Computed values

Q: What does r²SCAN give for MgCdIn intermetallic (space group I4$_{1}$/amd, #141)?
A: The crystal density is 6.24 g/cm3, the energy of cohesion is 1.81 eV atom⁻¹ and the total DOS at the Fermi energy is 0.333 per eV per atom.

Q: What does r2SCAN+rVV10 give for the sodium zirconium sulfide Na$_{2}$ZrS$_{3}$ (space group C2/m, #12)?
A: The crystal density is 3.12 g/cm3 and the energy of cohesion is 4.64 eV atom⁻¹.

In experiments on ThB4 (P4/mbm), the density is 8.54 g/cm³ (tetragonal) and the cohesive energy is 6.38 eV per atom (tetragonal, atomization energy from thermochemical data at 298 K).
Q: What does r²SCAN give for ThB4 (space group P4/mbm)?
A: The crystal density is 8.42 g/cm3, the signed distance to the hull of all other phases (positive above) is -137 meV/atom, the energy of cohesion is 6.79 eV atom⁻¹ and the total DOS at the Fermi energy is 0.21 per eV per atom.

Q: What does r2SCAN+D4 give for LiBiSe2 (space group Fdd2)?
A: The crystal density is 6.40 g/cm3 and the signed distance to the hull of all other phases (positive above) is 26 meV/atom.

Task: estimate the r2SCAN+rVV10 result for NbTlOCl$_{4}$ (space group C2, #5).
Answer: crystal density 4.53 g/cm3, signed distance to the hull of all other phases (positive above) -9 meV/atom and energy of cohesion 4.26 eV atom⁻¹

Task: estimate the r2SCAN+rVV10 result for NaSc4Se5 (space group Immm, orthorhombic).
Answer: crystal density 4.79 g/cm3, signed distance to the hull of all other phases (positive above) 26 meV/atom, energy of cohesion 4.98 eV atom⁻¹ and total DOS at the Fermi energy 0.43 per eV per atom

Q: What does r2SCAN+rVV10 give for LaBrCl$_{2}$ (space group P2$_{1}$/m, #11)?
A: The crystal density is 4.35 g/cm3, the signed distance to the hull of all other phases (positive above) is -2 meV/atom and the energy of cohesion is 4.77 eV atom⁻¹.

Q: What does r2SCAN+rVV10 give for BaGeP$_{2}$S$_{6}$ (space group P2$_{1}$, #4)?
A: The crystal density is 3.15 g/cm3, the signed distance to the hull of all other phases (positive above) is 38 meV/atom and the energy of cohesion is 4.00 eV atom⁻¹.